Simulation summary

With VASP (PBEsol), we obtain for GaAs, doped with 10^19 cm⁻³ Be and 10^18.2 cm⁻³ Te, grown at 600 °C with anion share 0.55 a log₁₀ of the valence-band hole concentration in cm⁻³ of 18.93, a log10 of the solid solubility limit in atoms/cm³ of 20.54 and a dopant supersaturation of -0.323 eV.
Calculations on Sr3AlO4F [I4/mcm, tetragonal] with r2SCAN yield a formation energy per atom of -3.35 eV per atom.
With r2SCAN, we obtain for Rh2Ir2Pt [C2/m] a formation energy per atom of 0.00 eV per atom.
With our DFT code (PBEsol), we obtain for InSe: monolayer InSe with 1 Au and 2 O added, and 1 Se removed, structure 2388cd an energy change from the start of -2.46 eV.
With r2SCAN, we obtain for YCuPb [P63mc, hexagonal] an average volume per atom of 22.4 A^3/atom.
Calculations on PrPO4 [P21/c] with a learned potential, on slabs that it relaxed and DFT didn't yield a ⟨γ⟩_Wulff (MLIP-relaxed slabs, not DFT-relaxed) of 0.96 J/m², a surface area share of the dominant form in the equilibrium morphology (slabs relaxed by ML potential, not DFT) of 42 %, a flatness of the Wulff polyhedron based on surface slabs relaxed only with a machine-learned force field of 1.04, an elongation of the Wulff polyhedron based on surface slabs relaxed by a machine-learned force field instead of DFT of 1.87 and a sphericity Ψ of the Wulff construction from slabs optimized with a machine-learned interatomic potential and not with DFT of 0.88.
Calculations on Ba2PtH6 [I4/mmm, tetragonal] with r2SCAN yield a density ρ of 5.90 g/cm3, an energy above the lowest-energy combination of other phases of 81 meV atom⁻¹ and a cohesive energy (E_coh) of 3.23 eV per atom.
Calculations on the Y2ThTe3 (10-10) surface [P-6m2, hexagonal] with r²SCAN+rVV10 yield a surface energy per unit area of 0.86 J/m².
Calculations on Si: silicon with 2 Sn added and 3 Si removed, structure df6f35 with our DFT code (PBEsol) yield an energy change from the start of -0.53 eV.
Calculations on PrNiH3 [Cmcm, orthorhombic] (compare: mixture) with PBEsol against the same mixture yield an E(compound) − E(competing-phase mixture) in PBEsol of 61 meV atom⁻¹.
Calculations on NpGeS [Pmmn, orthorhombic] with r2SCAN (remark: the magnetic order is undecided) yield a net spin moment of 0.00 μ_B/atom.
Calculations on MoS2: monolayer MoS2 with 3 O and 1 Si added, structure b901be with r2SCAN yield an energy change from the start of -0.77 eV.